orthorhombic CFe4P3Sr2 (space group Amm2) by r²SCAN → partial DOS of Sr 4d states at EF per eV and Sr atom 0.14, partial DOS of Fe 3d states at EF per eV and Fe atom 0.54, partial DOS of C 2p states at EF per eV and C atom 0.14, partial DOS of P 3p states at EF per eV and P atom 0.12
cubic mercury selenide (HgSe) (space group Pm-3n) by r2SCAN+rVV10 → partial DOS of Hg 5d states at EF per eV and Hg atom 0.001, partial DOS of Se 4p states at EF per eV and Se atom 0.010
orthorhombic Hf6InZn5 (space group Immm) by r²SCAN → partial DOS of Hf 5d states at EF per eV and Hf atom 0.87, partial DOS of Zn 3d states at EF per eV and Zn atom 0.011, partial DOS of In 5s states at EF per eV and In atom 0.015, partial DOS of In 5p states at EF per eV and In atom 0.17
monoclinic S3ScZr (space group P21/m) by r²SCAN → partial DOS of Sc 3d states at EF per eV and Sc atom 0.78, partial DOS of Zr 4d states at EF per eV and Zr atom 1.59, partial DOS of S 3p states at EF per eV and S atom 0.12
monoclinic InSc8Zr2 (space group C2/m) by r²SCAN → partial DOS of Sc 3d states at EF per eV and Sc atom 1.12, partial DOS of Zr 4d states at EF per eV and Zr atom 1.02, partial DOS of In 5s states at EF per eV and In atom 0.012, partial DOS of In 5p states at EF per eV and In atom 0.41
tetragonal RhY6Zn (space group I4/mmm) by r²SCAN → partial DOS of Y 4d states at EF per eV and Y atom 0.69, partial DOS of Rh 4d states at EF per eV and Rh atom 0.32, partial DOS of Zn 3d states at EF per eV and Zn atom 0.009
tetragonal MgNiSn4 (space group I4/mcm) by r²SCAN → partial DOS of Ni 3d states at EF per eV and Ni atom 0.40, partial DOS of Sn 5s states at EF per eV and Sn atom 0.080, partial DOS of Sn 5p states at EF per eV and Sn atom 0.30
rhombohedral AsLa2Te (space group R-3m) by r2SCAN+rVV10 → partial DOS of La 5d states at EF per eV and La atom 0.67, partial DOS of La 4f states at EF per eV and La atom 0.10, partial DOS of As 4s states at EF per eV and As atom 0.002, partial DOS of As 4p states at EF per eV and As atom 0.062, partial DOS of Te 5s states at EF per eV and Te atom 0.002, partial DOS of Te 5p states at EF per eV and Te atom 0.072